DFT results

crystal  method  shortest interfacial Ru–Si bond, adsorbate Ru to surface Si [Å]  minimum Ru-Ru bond length between adsorbate and surface [Å]  shortest interfacial H–Ru bond, adsorbate H to surface Ru [Å]  largest Ru-P bond length inside the adsorbate [Å]  F-P bond length of the adsorbed species [Å]  Ru-H bond length of the adsorbed species [Å]
RuH₂(PF₃)₃ adsorbed on Ru/Si-terminated CsCl-type RuSi(110)  rev-vdW-DF2  2.49  3.01  1.78  2.25  1.58  1.82